- PdAg$_{9}$ (P4/m, No. 83): SevenNet-0 (machine-learned potential) (remark: without LO-TO splitting) ω$_{max}$(Γ) 155 cm⁻¹
- TiCoPtAl (I-4m2): SevenNet-0 (machine-learned potential) (remark: without LO-TO splitting) ω$_{max}$(Γ) 271 cm⁻¹
- Sn$_{5}$Se$_{5}$S (Cm, No. 8): PET-OMAD-S (machine-learned potential) (remark: without LO-TO splitting) ω$_{max}$(Γ) 178 cm⁻¹
- Sc$_{3}$S$_{4}$ (Cmmm, No. 65): LDA (remark: without LO-TO splitting) ω$_{max}$(Γ) 361 cm⁻¹
- AgAuEu (C2/m, No. 12): SevenNet-l3i5 (machine-learned potential) (remark: without LO-TO splitting) ω$_{max}$(Γ) 131 cm⁻¹
- MnFe4PdPt2 (Pmmm): MACE-MPA-0 (machine-learned potential) (remark: without LO-TO splitting) ω$_{max}$(Γ) 210 cm⁻¹
- Al$_{7}$Ni$_{3}$Pt$_{2}$Ir$_{2}$ (P4/mmm, No. 123): MACE-MPA-0 (machine-learned potential) (remark: without LO-TO splitting) ω$_{max}$(Γ) 367 cm⁻¹
- BiInCl6 (R-3): PET-OMat-S+D3(BJ) (machine-learned potential) (remark: without LO-TO splitting) ω$_{max}$(Γ) 291 cm⁻¹